DFT results

Task: estimate the r2SCAN+rVV10 result for a short-circuited bottom SrRuO3(001) (SrO-terminated) / tetragonal P4mm PbTiO3(001) / top Pd(001) capacitor (17 cation planes thick, ending in TiO2, cubic perovskite SrRuO3 and fcc Pd strained to fit the film, abrupt single-domain model, polarized toward the top interface, planes counted from the interface that the polarization points away from) (remark: not checked against measurements).
Answer: out-of-plane polar cation-anion offset in cation plane 7 0.16 Å, out-of-plane polar cation-anion offset in cation plane 8 0.18 Å, out-of-plane polar cation-anion offset in cation plane 9 0.16 Å, out-of-plane polar cation-anion offset in cation plane 10 0.18 Å, out-of-plane polar cation-anion offset in cation plane 11 0.16 Å and out-of-plane polar cation-anion offset in cation plane 12 0.18 Å

Q: What does r2SCAN+rVV10 give for an orthorhombic (Pca2_1) ZrO2(001) ferroelectric capacitor with W(110) electrodes at zero bias (8 cation planes thick, bcc W strained to fit the film, abrupt single-domain model, polarization counted from cubic fluorite, with 1 O added for each outermost cation at its top interface, polarized away from the top interface, planes counted from the interface that the polarization points away from) (remark: not checked against measurements)?
A: The out-of-plane polar cation-anion offset in cation plane 7 is 0.30 Å.

Task: estimate the r2SCAN+rVV10 result for a short-circuited Al(111)/wurtzite AlN(0001)/Al(111) capacitor (8 cation planes thick, fcc Al strained to fit the film, abrupt single-domain model, polarized from bottom to top, with one N vacancy in the layer of cation plane 4 from the bottom, one per 58 Å², neutral cell, planes counted from the interface that the polarization points away from) (remark: not checked against measurements; an electrode reconstructed).
Answer: out-of-plane polar cation-anion offset in cation plane 7 0.62 Å and out-of-plane polar cation-anion offset in cation plane 8 0.65 Å

Task: estimate the r2SCAN+rVV10 result for a thin-film GaN(0001) capacitor (wurtzite phase, NbO2-terminated SrNbO3(001) electrodes, short-circuited) (8 cation planes thick, cubic perovskite SrNbO3 strained to fit the film, single domain, planes counted from the interface that the polarization points away from) (remark: not checked against measurements; an interface reacted).
Answer: out-of-plane polar cation-anion offset in cation plane 7 0.65 Å and out-of-plane polar cation-anion offset in cation plane 8 0.21 Å